formula  case  theory  remark  E_seg of Ca from mid-film, negative = favorable [eV per Ca]
freestanding ZrO2 membrane with (001) faces and 6 cation layers, derived from the monoclinic P21/c polymorph  dopants in the second cation layer: 1 Ca for Zr and 1 O vacancy in a bare 2×1 cell of 54 Å²  PBEsol on r2SCAN+rVV10 geometries  the same calculation in r2SCAN+rVV10 missed its lab check; includes a move of the O vacancy to the surface; the doped film is only metastable with the dopants in the middle  -0.658